Within a learned potential (on structures that it relaxed and DFT didn't), trigonal Sr6Mn2TiGe3O18 (No. 156) (ion: H, by: interstitial, directions: 1) is found to have a hydrogen interstitial migration energy along the most favorable pathway (machine-learning potential) of 0.35 eV.
Within a learned potential (on structures that it relaxed and DFT didn't), FeAsO4 (Cmcm) (ion: H, by: interstitial, directions: 1) is found to have a hydrogen interstitial migration energy along the most favorable pathway (machine-learning potential) of 0.14 eV.
Within a learned potential (on structures that it relaxed and DFT didn't), trigonal Ba3Sc2WO9 (No. 164) (ion: H, by: interstitial, directions: 1) is found to have a hydrogen interstitial migration energy along the most favorable pathway (machine-learning potential) of 0.36 eV.
Within a learned potential (on structures that it relaxed and DFT didn't), trigonal Mg2FeO3 (No. 164) (ion: H, by: interstitial, directions: 1) is found to have a hydrogen interstitial migration energy along the most favorable pathway (machine-learning potential) of 0.59 eV.